| compound | space group | system | theory | remark | result |
|---|---|---|---|---|---|
| InAs | - | interstitial Mo | r²SCAN+rVV10 | the spin is unsure; a lower state may be missing | no. of unpaired e⁻ (charge +3) 3; no. of unpaired e⁻ (charge +2) 4; no. of unpaired e⁻ (charge +1) 5; Mo site-projected magnetic moment inside the PAW augmentation sphere, defect charge +3 2.28 μB; Mo site-projected magnetic moment inside the PAW augmentation sphere, defect charge +2 2.79 μB; Mo site-projected magnetic moment inside the PAW augmentation sphere, defect charge +1 3.26 μB |
| BN | F-43m, no. 216 | interstitial Ta | r2SCAN meta-GGA | the spin is unsure; a lower state may be missing; the guest may have taken a host atom's site | no. of unpaired e⁻ (charge +5) 0.0; no. of unpaired e⁻ (charge +4) 1; Ta site-projected magnetic moment inside the PAW augmentation sphere, defect charge +4 0.70 μB |
| ordered Hf0.5Zr0.5O2 | P-1, no. 2 | Hf-site Au, an ordered alloy | r2SCAN meta-GGA | the spin is unsure | no. of unpaired e⁻ (charge +1) 0.0; no. of unpaired e⁻ (charge -1) 0.0; no. of unpaired e⁻ (charge -2) 1; no. of unpaired e⁻ (charge -3) 0.0; Au site-projected magnetic moment inside the PAW augmentation sphere, defect charge -2 0.51 μB |
| rutile TiO2 | - | Ti-site P | r2SCAN meta-GGA | - | no. of unpaired e⁻ (charge +1) 0.0; no. of unpaired e⁻ (charge 0) 1 |
| bixbyite In2O3 | Ia-3 | interstitial Fe | r2SCAN meta-GGA | a lower state may be missing | no. of unpaired e⁻ (charge +4) 4; no. of unpaired e⁻ (charge +3) 5; no. of unpaired e⁻ (charge +2) 4; Fe site-projected magnetic moment inside the PAW augmentation sphere, defect charge +4 3.28 μB; Fe site-projected magnetic moment inside the PAW augmentation sphere, defect charge +3 3.97 μB; Fe site-projected magnetic moment inside the PAW augmentation sphere, defect charge +2 3.53 μB |
| β-Ga2O3 | C2/m | Rh on Ga's site, on the 4i site with 6 O neighbours at a mean 2.00 Å | r2SCAN meta-GGA | the spin is unsure | no. of unpaired e⁻ (charge +2) 2; no. of unpaired e⁻ (charge +1) 1; no. of unpaired e⁻ (charge 0) 0.0; Rh site-projected magnetic moment inside the PAW augmentation sphere, defect charge +2 1.03 μB; Rh site-projected magnetic moment inside the PAW augmentation sphere, defect charge +1 0.66 μB |
| ferroelectric LiNbO3 | R3c, no. 161 | Li-site Mo | r2SCAN meta-GGA | the spin is unsure | no. of unpaired e⁻ (charge +5) 0.0; no. of unpaired e⁻ (charge +4) 1; no. of unpaired e⁻ (charge +3) 2; no. of unpaired e⁻ (charge +2) 3; no. of unpaired e⁻ (charge +1) 2; no. of unpaired e⁻ (charge -1) 0.0 |
| α-Al2O3 | R-3c, no. 167 | Al-site Na | r2SCAN meta-GGA | - | no. of unpaired e⁻ (charge -1) 1; no. of unpaired e⁻ (charge -2) 0.0 |
| MgO | - | Mg-site Fe | r2SCAN meta-GGA | - | no. of unpaired e⁻ (charge +3) 3; no. of unpaired e⁻ (charge +1) 5; no. of unpaired e⁻ (charge 0) 4; no. of unpaired e⁻ (charge -1) 3; Fe site-projected magnetic moment inside the PAW augmentation sphere, defect charge +3 2.66 μB; Fe site-projected magnetic moment inside the PAW augmentation sphere, defect charge +1 4.10 μB |
| YAl3N4 | Cm | As on N's site, an ordered alloy, on the 2a site with 4 Al neighbours at a mean 2.02 Å | r2SCAN meta-GGA | a lower state may be missing | no. of unpaired e⁻ (charge +3) 1; no. of unpaired e⁻ (charge +2) 0.0; no. of unpaired e⁻ (charge +1) 1; no. of unpaired e⁻ (charge 0) 0.0; As site-projected magnetic moment inside the PAW augmentation sphere, defect charge +3 0.20 μB; As site-projected magnetic moment inside the PAW augmentation sphere, defect charge +1 0.22 μB |
| 2H-WS2 | P63/mmc | Ni on W's site | r²SCAN+rVV10 | a lower state may be missing | no. of unpaired e⁻ (charge -1) 1; Ni site-projected magnetic moment inside the PAW augmentation sphere, defect charge -1 0.08 μB |
| ZnInGaO4 | R3m | Na on In's site | r2SCAN meta-GGA | - | no. of unpaired e⁻ (charge 0) 0.0; no. of unpaired e⁻ (charge -1) 1; no. of unpaired e⁻ (charge -2) 0.0 |
| rutile SnO2 | - | Sn-site Zn | r2SCAN meta-GGA | - | no. of unpaired e⁻ (charge +1) 1; no. of unpaired e⁻ (charge -1) 1; no. of unpaired e⁻ (charge -2) 0.0; Zn site-projected magnetic moment inside the PAW augmentation sphere, defect charge +1 0.08 μB |
| rhombohedral YOF | - | Y-site Na | r2SCAN meta-GGA | the spin is unsure | no. of unpaired e⁻ (charge 0) 0.0; no. of unpaired e⁻ (charge -1) 1; no. of unpaired e⁻ (charge -2) 0.0; Na site-projected magnetic moment inside the PAW augmentation sphere, defect charge -1 0.00 μB |
| rhombohedral MoS2 | - | interstitial Zn | r²SCAN+rVV10 | the spin is unsure; a lower state may be missing | no. of unpaired e⁻ (charge +2) 0.0; no. of unpaired e⁻ (charge +1) 1; no. of unpaired e⁻ (charge 0) 0.0; Zn site-projected magnetic moment inside the PAW augmentation sphere, defect charge +1 0.11 μB |
| hexagonal La2O3 | P-3m1 | interstitial Ru | r2SCAN meta-GGA | the spin is unsure; a lower state may be missing | no. of unpaired e⁻ (charge +6) 2; no. of unpaired e⁻ (charge +5) 3; no. of unpaired e⁻ (charge +3) 1; no. of unpaired e⁻ (charge +2) 0.0; no. of unpaired e⁻ (charge +1) 1; no. of unpaired e⁻ (charge 0) 0.0 |
| rhombohedral AlF3 | - | interstitial Cl | r2SCAN meta-GGA | the spin is unsure; a lower state may be missing; the guest may have taken a host atom's site | no. of unpaired e⁻ (charge +3) 0.0; no. of unpaired e⁻ (charge -1) 0.0 |
| alpha-Si3N4 | - | Si-site Na, on the 6c site with 4 N neighbours at a mean 1.74 Å | r2SCAN meta-GGA | - | no. of unpaired e⁻ (charge +3) 0.0; no. of unpaired e⁻ (charge +1) 0.0; no. of unpaired e⁻ (charge 0) 1; no. of unpaired e⁻ (charge -1) 0.0; no. of unpaired e⁻ (charge -2) 1; no. of unpaired e⁻ (charge -3) 0.0 |
| YAG (Y3Al5O12) | Ia-3d, no. 230 | Al-site B, on the 24d site with 4 O neighbours at a mean 1.77 Å | r2SCAN meta-GGA | the spin is unsure | no. of unpaired e⁻ (charge +1) 1; no. of unpaired e⁻ (charge 0) 0.0 |
| beta-SiC | - | C-site Cr | r2SCAN meta-GGA | - | no. of unpaired e⁻ (charge +3) 1; no. of unpaired e⁻ (charge +2) 2; no. of unpaired e⁻ (charge +1) 3; no. of unpaired e⁻ (charge 0) 2; Cr site-projected magnetic moment inside the PAW augmentation sphere, defect charge +3 0.81 μB; Cr site-projected magnetic moment inside the PAW augmentation sphere, defect charge +2 1.47 μB |
| AlSb | - | Al-site Mo | r²SCAN+rVV10 | the spin is unsure | no. of unpaired e⁻ (charge +1) 2; no. of unpaired e⁻ (charge 0) 3; no. of unpaired e⁻ (charge -2) 1; Mo site-projected magnetic moment inside the PAW augmentation sphere, defect charge +1 1.93 μB; Mo site-projected magnetic moment inside the PAW augmentation sphere, defect charge 0 2.45 μB; Mo site-projected magnetic moment inside the PAW augmentation sphere, defect charge -2 0.84 μB |
| argutite (GeO2) | - | interstitial W | r2SCAN meta-GGA | the spin is unsure; a lower state may be missing; the guest may have taken a host atom's site | no. of unpaired e⁻ (charge +6) 0.0; no. of unpaired e⁻ (charge +5) 1 |
| α-CaF2 | - | interstitial Ru | r2SCAN meta-GGA | the spin is unsure; a lower state may be missing | no. of unpaired e⁻ (charge +4) 0.0; no. of unpaired e⁻ (charge +3) 1; no. of unpaired e⁻ (charge +2) 2; no. of unpaired e⁻ (charge +1) 3; no. of unpaired e⁻ (charge 0) 2; no. of unpaired e⁻ (charge -2) 0.0 |
| ferroelectric orthorhombic HfO2 | - | Hf-site Ce | r2SCAN meta-GGA | the spin is unsure | no. of unpaired e⁻ (charge 0) 0.0; no. of unpaired e⁻ (charge -1) 1; no. of unpaired e⁻ (charge -2) 2; Ce site-projected magnetic moment inside the PAW augmentation sphere, defect charge -1 0.93 μB; Ce site-projected magnetic moment inside the PAW augmentation sphere, defect charge -2 1.04 μB |